{"compound": "fluorinated monoclinic HfO2(-111), with 18.3 F per nm²", "system": "reaction Hf* + F* + CF3COOH(g) → Hf(CF3COO)* + HF(g) at a top Hf atom (originally bonded to already come out onto the surface, 6.3 Å from its site, and has 6 F), in a rebuilt form of the surface, 1.31 nm² cell", "method": "HSE06-D3(BJ)//r2SCAN+rVV10", "remark": "not checked against measurements; the surface has many rebuilt forms, and lower ones may exist; the surface is metastable, as it has a lower form", "reaction energy of the ligand's uptake [eV]": 0.05}
{"compound": "δ-ZnCl₂(100) surface", "system": "reaction Zn(NMe2)* + Cl* + HNMe2(g) → Zn(NMe2)2* + HCl(g) at a top Zn atom (originally bonded to 4 Cl), 1.82 nm² cell", "method": "ωB97M-V//r2SCAN+rVV10", "remark": "not checked against measurements", "reaction energy of the ligand's uptake [eV]": 0.80}
{"compound": "pristine bixbyite In₂O₃(111) surface", "system": "reaction InCl3(NH3)* + NH3(g) → InCl3(NH3)2* at a top In atom (originally bonded to 5 O), 1.78 nm² cell", "method": "rev-vdW-DF2//r2SCAN+rVV10", "remark": "not checked against measurements; a state may be metastable", "reaction energy of the ligand's uptake [eV]": -1.12}
{"compound": "pristine α-Al₂O₃(0001)", "system": "reaction Al(CF3COO)* + CF3COOH(g) → Al(CF3COO)2* + H* (on O) at a top Al atom (originally bonded to 3 O), 1.37 nm² cell", "method": "ωB97M-V//r2SCAN+rVV10", "remark": "not checked against measurements; a state may be metastable", "reaction energy of the ligand's uptake [eV]": -3.15}
{"compound": "Ru(0001) with one atom added on the surface", "system": "reaction Ru(HCOO)2* + HCOOH(g) → Ru(HCOO)3* + 0.5 H2(g) at the added Ru atom (originally bonded to 3 Ru), 1.57 nm² cell", "method": "rev-vdW-DF2//r2SCAN+rVV10", "remark": "not checked against measurements; a state may be metastable; its electronic state is in doubt", "reaction energy of the ligand's uptake [eV]": -0.62}
{"compound": "HfF₄(100)", "system": "reaction HfBr3* + F* + HBr(g) → HfBr4* + HF(g) at a top Hf atom (originally bonded to 6 F), 1.52 nm² cell", "method": "RPBE//r2SCAN+rVV10", "remark": "not checked against measurements; a state may be metastable", "reaction energy of the ligand's uptake [eV]": 0.01}
{"compound": "fluorinated β-Ga₂O₃(010) with 11.6 F/nm²", "system": "reaction Ga(C2H5)* + F* + Zn(C2H5)2(g) → Ga(C2H5)2* + ZnF(C2H5)(g) at a top Ga atom (originally bonded to 3 F and 2 O), 1.37 nm² cell", "method": "r2SCAN+rVV10", "remark": "not checked against measurements; a state may be metastable; the surface is metastable, as it has a lower form", "reaction energy of the ligand's uptake [eV]": 0.89}
{"compound": "amorphous AlOF model", "system": "reaction Al* + PMe3(g) → Al(PMe3)* at a top Al atom (originally bonded to 4 F and 2 O), in a rebuilt form of the surface, 1.39 nm² cell", "method": "r2SCAN+rVV10", "remark": "not checked against measurements; a state may be metastable; one site of one small amorphous model", "reaction energy of the ligand's uptake [eV]": -1.00}
{"compound": "fluorinated monoclinic ZrO2(-111), with 18.0 F per nm²", "system": "reaction Zr(acac)* + F* + Sn(acac)2(g) → Zr(acac)2* + SnF(acac)(g) at a top Zr atom (originally bonded to already come out onto the surface, 6.4 Å from its site, and has 6 F), in a rebuilt form of the surface, 1.33 nm² cell", "method": "HSE06-D3(BJ)//r2SCAN+rVV10", "remark": "not checked against measurements; crowded by its periodic images; includes a rearrangement of the surface; the surface has many rebuilt forms, and lower ones may exist; the surface is metastable, as it has a lower form", "reaction energy of the ligand's uptake [eV]": -0.96}
{"compound": "LaF₃(0001)", "system": "reaction La* + N2H4(g) → La(N2H4)* at a top La atom (originally bonded to 9 F), 1.33 nm² cell", "method": "r2SCAN+rVV10", "remark": "not checked against measurements", "reaction energy of the ligand's uptake [eV]": -1.09}
{"compound": "α-AlF3(11-20)", "system": "reaction Al* + F* + Ga(NMe2)3(g) → Al(NMe2)* + GaF(NMe2)2(g) at a top Al atom (originally bonded to 5 F), 1.39 nm² cell", "method": "HSE06-D3(BJ)//r2SCAN+rVV10", "remark": "not checked against measurements", "reaction energy of the ligand's uptake [eV]": -0.05}
{"compound": "bare rutile GeO2(110)", "system": "reaction Ge* + HCOOH(g) → Ge(HCOO)* + H* (on O) at a top Ge atom (originally bonded to 5 O), 1.43 nm² cell", "method": "r2SCAN+rVV10", "remark": "not checked against measurements; sensitive to the slab's thickness", "reaction energy of the ligand's uptake [eV]": -2.57}
{"compound": "amorphous HfOF₂ model", "system": "reaction Hf* + F* + Al(CH3)3(g) → Hf(CH3)* + AlF(CH3)2(g) at a top Hf atom (originally bonded to 6 F), 1.39 nm² cell", "method": "HSE06-D3(BJ)//r2SCAN+rVV10", "remark": "not checked against measurements; one site of one small amorphous model", "reaction energy of the ligand's uptake [eV]": 0.22}
{"compound": "bare rutile TiO2(110)", "system": "reaction Ti(CH3COO)2* + CH3COOH(g) → Ti(CH3COO)3* + H* (on O) at a top Ti atom (originally bonded to 5 O), 1.15 nm² cell", "method": "RPBE//r2SCAN+rVV10", "remark": "not checked against measurements; a state may be metastable; sensitive to the slab's thickness", "reaction energy of the ligand's uptake [eV]": 0.02}
{"compound": "SnF₄(001)", "system": "reaction Sn* + F* + SiH4(g) → SnH* + SiH3F(g) at a top Sn atom (originally bonded to 6 F), 1.65 nm² cell", "method": "ωB97M-V//r2SCAN+rVV10", "remark": "not checked against measurements; a state may be metastable", "reaction energy of the ligand's uptake [eV]": -1.08}
{"compound": "HfF₄(100)", "system": "reaction Hf(CF3COO)* + F* + CF3COOH(g) → Hf(CF3COO)2* + HF(g) at a top Hf atom (originally bonded to 6 F), 1.52 nm² cell", "method": "RPBE//r2SCAN+rVV10", "remark": "not checked against measurements", "reaction energy of the ligand's uptake [eV]": 0.60}